Computed values

With HSE06 hybrid DFT, we obtain for a Pb_Ta center in Ta2NbB6 (P-31m) (1 out of 6) a ΔE_sub of 8.43 eV.
With PET-MAD-S 1.6 (machine-learned potential), we obtain for Te substituting for P in AgIn3P2Se2 (P-4m2) (1 in 8) a ΔE_sub of 0.21 eV.
Calculations on a Br_Se center (site 3 of 5) in HfZr2SSe5 (P3m1) (1 out of 20) with DFT-LDA (remark: doubtful: it includes the strain energy of another functional's geometry) yield a ΔE_sub of -0.45 eV.
With r²SCAN+SOC, we obtain for In substituting for Al in LaGaAl (P63/mmc) (1 in 8) (remark: doubtful: it includes the strain energy of another functional's geometry) a ΔE_sub of -0.02 eV.
Calculations on Ag substituting for Ta in TaTe4 (C2/c) (1 in 6) with HSE06 hybrid DFT (remark: doubtful) yield a ΔE_sub of 2.09 eV.
Calculations on an Al_Zn center (next to 8 Hf, 1 Pt and 5 Zn) in Hf5PtZn4 (P4/mmm) (1 out of 16) with DFT (PBEsol) yield a ΔE_sub of -0.03 eV.
With DFT-LDA, we obtain for a Ga_Zn center in LiNbO3-type zinc metagermanate (1 out of 8) (remark: doubtful: it includes the strain energy of another functional's geometry) a ΔE_sub of 0.36 eV.
With HSE06 hybrid DFT, we obtain for Te substituting for As in Ba2Ca2As2O (I4/mmm) (1 in 10) a ΔE_sub of -0.21 eV.
With rMS-RPBEl, we obtain for Re substituting for Mo in Mo2Ga2C (P63/mmc) (1 in 16) (remark: doubtful: it includes the strain energy of another functional's geometry) a ΔE_sub of 0.74 eV.
Calculations on a W_Ta center (site 1 of 2) in Ta2TiSiC4 (P3m1) (1 out of 8) with HSE06 hybrid DFT (remark: doubtful: the cell isn't fully relaxed) yield a ΔE_sub of 1.51 eV.
With r2SCAN meta-GGA, we obtain for a Rh_Co center in Sc3CoIn (P6_3/mmc) (1 out of 6) a ΔE_sub of -1.16 eV.
With SCAN+rVV10, we obtain for a Mg_Bi center in SrBi2O6 (P-31m) (1 out of 6) (remark: doubtful: it includes the strain energy of another functional's geometry) a ΔE_sub of 0.43 eV.
Calculations on a Ga_Ge center (site 1 of 2) in Fe2AlGe (Pm-3m) (1 out of 8) with r2SCAN meta-GGA (remark: doubtful: the cells may be in different spin or electronic states, so their differences needn't come from the stated change) yield a ΔE_sub of -0.46 eV.
With r²SCAN+rVV10, we obtain for a Ga_Si center (next to 3 Co, 3 Mo, 1 Ru and 3 Si) in Mo3RuCo2Si3 (P3m1) (1 out of 12) a ΔE_sub of 0.55 eV.
Calculations on a Ge_P center (site 4 of 6) in AlB2P3 (P3m1) (1 out of 18) with HSE06 hybrid DFT yield a ΔE_sub of 2.10 eV.
Calculations on a Ga_Al center in Hf3RhCu2Al3 (P31m) (1 out of 9) with r²SCAN+SOC (remark: doubtful: it includes the strain energy of another functional's geometry) yield a ΔE_sub of 0.10 eV.
Calculations on a P_O center in pyrite-type tin(IV) oxide (1 out of 16) with MACE-MPA-0 (machine-learned potential) yield a ΔE_sub of 5.62 eV.
Calculations on a Te_As center (next to 1 Al and 3 Ga) in Ga2Al2AsSb3 (Pm) (1 out of 4) with rev-vdW-DF2 (remark: doubtful: it includes the strain energy of another functional's geometry) yield a ΔE_sub of 0.46 eV.
Calculations on a Fe_Si center in ZnIn2SiO6 (R-3) (1 out of 4) with HSE06 hybrid DFT (remark: doubtful: it includes the strain energy of another functional's geometry) yield a ΔE_sub of 5.22 eV.
Calculations on a Ge_Si center (9-fold site) in LaPd6Si4 (P-6m2) (1 out of 12) with BEEF-vdW (remark: doubtful: it includes the strain energy of another functional's geometry) yield a ΔE_sub of 0.43 eV.
With HSE06 hybrid DFT, we obtain for a Pb_Ti center in Ti4O5 (I4/m) (1 out of 16) (remark: doubtful: the cell isn't fully relaxed) a ΔE_sub of 6.01 eV.
Calculations on Al substituting for In in CuInBrI3 (P1) (1 in 5) with DFT (PBEsol) yield a ΔE_sub of -0.79 eV.
Calculations on a Pb_Ga center (next to 3 N) in Ga4N3As (Cm) (1 out of 16) with r2SCAN meta-GGA yield a ΔE_sub of 3.42 eV.
Calculations on a Ge_Bi center (12-fold site) in In5Sn2Bi5 (C2/m) (1 out of 15) with WC (remark: doubtful: it includes the strain energy of another functional's geometry) yield a ΔE_sub of 0.47 eV.